At the r2SCAN level, Nb₂B₃ (Cmcm) (remark: not checked against measurements) shows a squared Drude plasma energy (along a) of 32.4 eV², a squared Drude plasma energy (along b) of 23.1 eV² and a squared Drude plasma energy (along c) of 40.8 eV².
At the r2SCAN level, ScNi (Pm-3m) (remark: not checked against measurements) shows a squared Drude plasma energy of 43.4 eV².
According to PBEsol, C14 ReBe₂ (remark: not checked against measurements) has a squared Drude plasma energy (along a) of 27.5 eV² and a squared Drude plasma energy (along c) of 41.6 eV².
According to r²SCAN with spin–orbit coupling, NiCuSb₂ (P3̄m1) (remark: not checked against measurements) has a squared Drude plasma energy (along a) of 43.1 eV² and a squared Drude plasma energy (along c) of 25.7 eV².
At the r²SCAN with spin–orbit coupling level, beta-tungsten monoboride (Cmcm) (remark: not checked against measurements) shows a squared Drude plasma energy (along a) of 40.3 eV², a squared Drude plasma energy (along b) of 51.1 eV² and a squared Drude plasma energy (along c) of 64.7 eV².
According to PBEsol, Ta₃Be₂ (P4/mbm) (remark: not checked against measurements) has a squared Drude plasma energy (along a) of 16.5 eV² and a squared Drude plasma energy (along c) of 30.6 eV².
At the r²SCAN with spin–orbit coupling level, ZrAu₃ (Pmmn) (axes labelled so that a is shorter than b) (remark: not checked against measurements) shows a squared Drude plasma energy (along a) of 14.2 eV², a squared Drude plasma energy (along b) of 24.5 eV² and a squared Drude plasma energy (along c) of 12.3 eV².
At the r²SCAN with spin–orbit coupling level, D019 Al₃Y (P6₃/mmc) (remark: not checked against measurements) shows a squared Drude plasma energy (along a) of 12.6 eV² and a squared Drude plasma energy (along c) of 32.7 eV².
At the PBEsol level, W5Si3 (I4/mcm) (remark: not checked against measurements) shows a squared Drude plasma energy (along a) of 13.6 eV² and a squared Drude plasma energy (along c) of 12.1 eV².
According to r2SCAN, CaCu₅ (P6/mmm) (remark: not checked against measurements) has a squared Drude plasma energy (along a) of 31.0 eV² and a squared Drude plasma energy (along c) of 67.2 eV².
According to r²SCAN with spin–orbit coupling, Pd3In (Pm-3m) (remark: not checked against measurements) has a squared Drude plasma energy of 27.2 eV².
At the RPBE level, Heusler ScCu2In (Fm-3m) (remark: not checked against measurements) shows a squared Drude plasma energy of 22.8 eV².
According to RPBE, MnP-type palladium monosilicide (remark: not checked against measurements) has a squared Drude plasma energy (along a) of 33.1 eV², a squared Drude plasma energy (along b) of 25.7 eV² and a squared Drude plasma energy (along c) of 21.5 eV².
At the RPBE level, niobium tin carbide MAX phase (remark: not checked against measurements) shows a squared Drude plasma energy (along a) of 34.9 eV² and a squared Drude plasma energy (along c) of 16.9 eV².
At the r2SCAN level, antifluorite dirhodium phosphide (remark: not checked against measurements) shows a squared Drude plasma energy of 46.9 eV².
According to PBEsol, 211 MAX phase Ta₂AlC (remark: not checked against measurements) has a squared Drude plasma energy (along a) of 33.4 eV² and a squared Drude plasma energy (along c) of 6.70 eV².